Task: estimate the DFT-HSE06 result for BiAlCl6 (R-3).
Answer: calculated E$_{gap}$ 4.24 eV

Task: estimate the DFT-PBEsol result for Co$_{2}$Ni$_{2}$Ru$_{3}$ (C2/m, No. 12).
Answer: calculated E$_{gap}$ 0.00 eV

Q: What does rev-vdW-DF2 give for Zr2PtS6 (P-3m1)?
A: The calculated E$_{gap}$ is 0.44 eV.

Q: What does MS-B86bl give for SnGeSSe (P2/m, No. 10)?
A: The calculated E$_{gap}$ is 0.00 eV.

As measured, unstrained MgTe (phase not stated) has a band gap of 3.5 eV (approximate value).
Task: estimate the DFT-HSE06 result for rock-salt MgTe (+1% uniaxial strain along [001], other dimensions held).
Answer: calculated E$_{gap}$ 0.98 eV

When HgSe (F-43m) at ambient pressure is measured, the band gap is 0.0 eV (zero-gap material).
Q: What does DFT-HSE06 give for rock-salt HgSe (Fm-3m) (at 3 GPa)?
A: The calculated E$_{gap}$ is 0.00 eV.

Task: estimate the evGW0@r2SCAN result for GaAlAg$_{2}$S$_{4}$ (I$\bar{4}$2m, No. 121).
Answer: calculated E$_{gap}$ 2.49 eV

Task: estimate the optB88-vdW result for Cu$_{4}$AuSr (P$\bar{6}$m2, No. 187).
Answer: calculated E$_{gap}$ 0.00 eV

Task: estimate the SCAN result for Zr$_{3}$Sr$_{4}$O$_{10}$ (I4/mmm, No. 139) (+3% uniaxial strain along [100], other dimensions held).
Answer: calculated E$_{gap}$ 3.69 eV

Task: estimate the AM05 result for AuYTe$_{2}$ (P$\bar{3}$m1, No. 164).
Answer: calculated E$_{gap}$ 0.00 eV

Q: What does DFT-PBEsol give for InCoSc$_{3}$ (P6$_{3}$/mmc, No. 194) (-1.6% uniaxial strain along [1-100])?
A: The calculated E$_{gap}$ is 0.00 eV.

Q: What does HSE06+D3(BJ) give for C$_{4}$H$_{6}$O (C2/c, No. 15)?
A: The calculated E$_{gap}$ is 5.20 eV.

Task: estimate the DD-RSH-CAM result for Rb2SCl4Br2 (I4/mmm).
Answer: calculated E$_{gap}$ 3.51 eV

Q: What does r2SCAN+D3(BJ) give for Ti3TeSe (Cmcm) (on the lattice of V3TeSe)?
A: The calculated E$_{gap}$ is 0.00 eV.

Q: What does DD-r2SCANH give for NbAlBa$_{2}$O$_{6}$ (Fm$\bar{3}$m, No. 225) (+2% biaxial strain in the (111) plane, other dimensions held)?
A: The calculated E$_{gap}$ is 5.12 eV.

Task: estimate the TASK result for ZrAl$_{4}$GeS$_{10}$ (Amm2, No. 38).
Answer: calculated E$_{gap}$ 1.20 eV

Task: estimate the DFT-HSE06 result for MgCd3S2Se2 (R3m).
Answer: calculated E$_{gap}$ 1.85 eV

Q: What does GW (G₀W₀@r2SCAN) give for ordered NaSe$_{0.5}$S$_{0.5}$ (P6$_{3}$mc, No. 186) (+0.8% biaxial strain in the (10-10) plane)?
A: The calculated E$_{gap}$ is 2.73 eV.

Q: What does HSE06+D3 give for SnBr$_{3}$ (R$\bar{3}$, No. 148)?
A: The calculated E$_{gap}$ is 3.29 eV.

Task: estimate the AM05 result for Cd$_{3}$Mg$_{2}$Ba (P4/mmm, No. 123).
Answer: calculated E$_{gap}$ 0.00 eV

Q: What does SCAN give for SnGeAs$_{4}$Te$_{8}$ (C2/m, No. 12)?
A: The calculated E$_{gap}$ is 0.17 eV.

Task: estimate the AM05 result for InNi$_{3}$Sc$_{4}$ (R$\bar{3}$m, No. 166) (on the lattice of Sc4Pd3In).
Answer: calculated E$_{gap}$ 0.00 eV

Q: What does DFT-HSE06 give for AlPt$_{7}$ (Fm$\bar{3}$m, No. 225) (at 6 GPa)?
A: The calculated E$_{gap}$ is 0.00 eV.

Q: What does DFT-r2SCAN give for Cd$_{3}$Pt (I4/mmm, No. 139)?
A: The calculated E$_{gap}$ is 0.00 eV.

Task: estimate the WC result for Ni$_{2}$ZrP$_{2}$ (I4/mmm, No. 139).
Answer: calculated E$_{gap}$ 0.00 eV

Q: What does WC give for SnAgSb (P3m1, No. 156) (-0.5% biaxial strain in the (0001) plane)?
A: The calculated E$_{gap}$ is 0.00 eV.

Experimentally, unstrained S (Fddd) has a band gap of 2.5 eV.
Task: estimate the B3LYP result for S (P3$_{2}$21, No. 154) (+4.5% biaxial strain in the (11-20) plane).
Answer: calculated E$_{gap}$ 3.13 eV

Task: estimate the SCAN result for RbPH (P1) (on the lattice of CsPH).
Answer: calculated E$_{gap}$ 2.04 eV

Q: What does HSE12 give for antiperovskite Li$_{3}$SeH?
A: The calculated E$_{gap}$ is 4.83 eV.

Q: What does HSE06@PBE give for SnSiGeO$_{6}$ (P1, No. 1) (+1.6% biaxial strain in the (010) plane)?
A: The calculated E$_{gap}$ is 4.87 eV.

Q: What does DFT-HSE06 give for Zr$_{2}$Te (P6$_{3}$/mmc, No. 194)?
A: The calculated E$_{gap}$ is 0.00 eV.

Q: What does AM05 give for AuVS2 (R-3m) (at 20 GPa)?
A: The calculated E$_{gap}$ is 0.00 eV.